DFT results

formula, case, method, remark, W 4f7/2 core-level binding energy relative to E_F (calibrated against one experimental peak) [eV], W 4f7/2 chemical shift referenced to the substrate's own W 4f7/2 line [eV]
bare W(110), "surface W atom (bonded to 10 W, and to C and Ru of the adsorbate; 0.1 Å above the adsorbate-free surface's top heavy atom) beside intact adsorbed RuCp2, coverage 0.88 per nm²", PBEsol ΔSCF on r²SCAN+rVV10 geometries, "its lab check passed, but had no case like this; partly dissociated, with a bond stretched by over 18%", 31.33, -0.06